| Crystal | Space group | Method | ¹²¹Sb NQR frequency ν2 (±3/2 ↔ ±5/2) [MHz] |
|---|---|---|---|
| beta-SbBr3 | - | r2SCAN+D4 | 83.0 |
| rhombohedral SbI3 | R-3 | r2SCAN+D4 | 0.2 |
| SbSBr | Pnma | r2SCAN+D4 | 89.4 |